Compound, Space group, Case, Theory, Remark, Density of states within about 0.4 eV of the Fermi energy [states/eV per atom]
Mg₂Sc₃Hf, No. 123, "magnesium-site indium, site fraction 1/8", r²SCAN, -, 0.955
Ti₂TaGe₆, No. 21, -, r2SCAN+D3(BJ), -, 0.315
In₂Bi₂Te₅, No. 164, "indium-site lead, site fraction 1/8", r2SCAN+rVV10, doubtful, 0.330
Ca2AuCuP2, P-6m2, "neutral Au-on-Ca antisite, 24-atom cell", r²SCAN, "doubtful: the average over energy may be far from the value at the Fermi level itself, and can even change the other way", 0.110
rock-salt hafnium mononitride, No. 225, "hafnium-site lutetium, site fraction 1/27", HSE06, -, 0.234
BaCuSnSb, No. 11, -, r²SCAN, -, 0.371
BaGaGe, No. 194, -, r²SCAN, -, 0.424
Zr2O, P-31m, -, BEEF-vdW, "doubtful: the average over energy may be far from the value at the Fermi level itself, and can even change the other way", 0.517